Computed values

formula  space group  functional  remark  density of states within about 0.2 eV of the Fermi level [states/eV per atom]  mean Fermi velocity [10⁵ m/s]  spin polarisation near the Fermi level [%]  largest spin moment on one atom [μB]
FePtMn  #44  PBE+rVV10L  not the ground state  0.784  3.548  -24.04  3.413